Calculated properties

Compound	System	Theory	¹⁷O Fermi contact term [MHz]	Anisotropic part b of the ¹⁷O hyperfine interaction (A∥ = a_iso + 2b) [MHz]	C_Q(¹⁷O) [MHz]	η	N↑ − N↓ in the atom's Voronoi cell [electrons]	Atomic s spin population ρ_s (PAW sphere) [electrons]
sinoite (disilicon dinitride oxide)	substitutional Co on the Si site, charge -2, spin 3/2, about C1 symmetry, nucleus: O with 1 Si at 1.56 Å and 1 Co at 1.87 Å, 1.87 Å from the atom with the most spin	hybrid DFT (HSE06)	-14.5	-1.98	-2.53	0.28	0.076	0.005